{"compound": "Al8SbAs7", "space_group": "F-43m", "system": "Pb on Al's site, an ordered alloy, on the 16e site with 4 As neighbours at a mean 2.48 Å", "method": "r²SCAN with HSE06 band edges", "remark": "such peaks were too low in GaN; this method missed its lab check on levels", "emission peak if radiative (hole capture at charge 0) [eV]": 0.98}
{"compound": "MgZnO2", "space_group": "Pmc21", "system": "Re on the Zn site, an ordered alloy", "method": "r²SCAN with HSE06 band edges", "remark": "an unsure finite-size correction; such peaks were too low in GaN", "emission peak if radiative (hole capture at charge +2) [eV]": 1.17}
{"compound": "InAl3P4", "space_group": "P-43m", "system": "Rh on the In site, an ordered alloy", "method": "r²SCAN with HSE06 band edges", "remark": "such peaks were too low in GaN", "emission peak if radiative (hole capture at charge -1) [eV]": 1.12}
{"compound": "MgZnSe2", "space_group": "P-4m2", "system": "interstitial F, an ordered alloy", "method": "r²SCAN+rVV10 with HSE06 band edges + a polaron self-interaction correction", "remark": "a lower state may be missing; a charge may not be stable; such peaks were too low in GaN", "emission peak if radiative (electron capture at charge 0) [eV]": 0.95}
{"compound": "c-BAs", "system": "interstitial Mn atom", "method": "r²SCAN with HSE06 band edges", "remark": "a lower state may be missing; such peaks were too low in GaN", "emission peak if radiative (electron capture at charge +1) [eV]": 0.93}
{"compound": "Zn4SeS3", "space_group": "P-43m", "system": "Sn on the S site, an ordered alloy", "method": "r²SCAN with HSE06 band edges", "remark": "such peaks were too low in GaN", "emission peak if radiative (electron capture at charge +1) [eV]": 1.31}
{"compound": "zircon (ZrSiO4)", "system": "vanadium on the Zr site", "method": "r²SCAN with HSE06 band edges", "remark": "such peaks were too low in GaN; this method missed its lab check on levels", "emission peak if radiative (electron capture at charge 0) [eV]": 2.33}
{"compound": "rhombohedral LaAlO3", "space_group": "R-3c", "system": "Ti on the Al site", "method": "r²SCAN with HSE06 band edges", "remark": "such peaks were too low in GaN; this method missed its lab check on levels", "emission peak if radiative (hole capture at charge 0) [eV]": 3.28}
{"compound": "ScAl7N8", "space_group": "Cm", "system": "Pb on the Sc site, an ordered alloy", "method": "r²SCAN with HSE06 band edges", "remark": "a charge may not be stable; such peaks were too low in GaN; this method missed its lab check on levels", "emission peak if radiative (hole capture at charge 0) [eV]": 2.94}
{"compound": "Al4Sb3As", "space_group": "P-43m", "system": "Ni on the Al site, an ordered alloy", "method": "r²SCAN+rVV10 with HSE06 band edges", "remark": "such peaks were too low in GaN; this method missed its lab check on levels", "emission peak if radiative (electron capture at charge 0) [eV]": 0.96}
{"compound": "rocksalt MgO", "system": "B on the O site", "method": "r²SCAN with HSE06 band edges", "remark": "an unsure finite-size correction; such peaks were too low in GaN", "emission peak if radiative (electron capture at charge +4) [eV]": 2.92}
{"compound": "Si2CN4", "space_group": "Aea2", "system": "Bi on C's site", "method": "r²SCAN with HSE06 band edges + a polaron self-interaction correction", "remark": "such peaks were too low in GaN; this method missed its lab check on levels", "emission peak if radiative (electron capture at charge 0) [eV]": 2.62}